Computed values

Ni/Si-terminated NiSi(010) with one Ni atom 0.1 Å below the surface replaced by Mo, unit cell with b < a < c by rev-vdW-DF2 -> signed vertical distance of Mo above the clean slab's top atoms 0.28 Å, off-center displacement of Mo 0.51 Å, nearest-neighbor Mo–Si distance 2.38 Å, nearest-neighbor Mo–Ni distance 2.73 Å, QTAIM charge of Mo 0.18 e, largest shift in a host atom's position 0.26 Å
Mo_Cu in the outermost atomic layer of Cu(110) by rev-vdW-DF2 (remark: magnetic, but relaxed without spin) -> signed vertical distance of Mo above the clean slab's top atoms 0.10 Å, off-center displacement of Mo 0.10 Å, nearest-neighbor Mo–Cu distance 2.54 Å, QTAIM charge of Mo 0.40 e, largest shift in a host atom's position 0.03 Å
Mo in place of one Rh atom 3.7 Å below the Rh(100) surface by rev-vdW-DF2 -> signed vertical distance of Mo above the clean slab's top atoms -3.74 Å, off-center displacement of Mo 0.00 Å, nearest-neighbor Mo–Rh distance 2.68 Å, QTAIM charge of Mo 0.95 e, largest shift in a host atom's position 0.05 Å
Mo in place of one Ti atom 0.2 Å below the TiN(100) surface by rev-vdW-DF2 (remark: run without spin, though it may be magnetic) -> signed vertical distance of Mo above the clean slab's top atoms -0.23 Å, off-center displacement of Mo 0.06 Å, nearest-neighbor Mo–N distance 2.01 Å, QTAIM charge of Mo 1.37 e, largest shift in a host atom's position 0.09 Å
one Mo atom filling a single Al vacancy in the top atomic layer of the Al-terminated (110) facet of Al3Ti by rev-vdW-DF2 -> signed vertical distance of Mo above the clean slab's top atoms -0.08 Å, off-center displacement of Mo 0.08 Å, nearest-neighbor Mo–Al distance 2.58 Å, nearest-neighbor Mo–Ti distance 2.68 Å, QTAIM charge of Mo -1.44 e, largest shift in a host atom's position 0.12 Å
molybdenum replacing one aluminum atom in the outermost layer of the (110) surface of RhAl terminated by aluminum and rhodium by rev-vdW-DF2 -> signed vertical distance of Mo above the clean slab's top atoms -0.04 Å, off-center displacement of Mo 0.04 Å, nearest-neighbor Mo–Rh distance 2.59 Å, nearest-neighbor Mo–Al distance 2.99 Å, QTAIM charge of Mo 0.70 e, largest shift in a host atom's position 0.08 Å
Mo in place of one Co atom 0.2 Å below the Al/Co-terminated CoAl(110) surface by rev-vdW-DF2 -> signed vertical distance of Mo above the clean slab's top atoms 0.08 Å, off-center displacement of Mo 0.28 Å, nearest-neighbor Mo–Al distance 2.57 Å, nearest-neighbor Mo–Co distance 2.75 Å, QTAIM charge of Mo -1.20 e, largest shift in a host atom's position 0.15 Å